Simulation summary

1. a single W adatom on Ru(10-10): DFT (PBEsol) d_min(adatom–Ru) at the saddle point of the lowest-energy hopping path 2.27 Å, elevation above the unadsorbed surface's outermost atom at the activated state of the easiest hop 1.37 Å, Bader charge at the saddle point of the lowest-barrier hop 0.45 e, adatom spin moment magnitude (Hirshfeld) at the lowest-barrier hopping saddle point 0.00 μ_B